Simulation summary

WMo (space group Cmmm), (010)-oriented surface, 8.9 Å slab by PBE => work function 4.84 eV
B2 CoGa (space group Pm-3m), (110) surface, 8.1 Å film by PBEsol => work function 4.93 eV
WMoSi4 (space group Cmme), (110)-oriented surface, 7.8 Å slab by PBE => work function 4.79 eV
CaPd2As2 (space group I4/mmm), (100)-oriented surface, 4.3 Å slab by r2SCAN => work function 4.18 eV
D022 NbAl3 (space group I4/mmm), (100) surface, 5.8 Å film by r2SCAN => work function 4.45 eV
PdNiSi2 (space group Pmm2), (110) surface, 6.8 Å film by PBEsol => work function 4.85 eV
RuIrSi2, thin (110)-oriented layer, ~15 Å thick, outermost Ru replaced by Co by rev-vdW-DF2 => work function 5.08 eV
TaP (space group P-6m2), (11-20) surface, 11.5 Å film by WC => work function 4.22 eV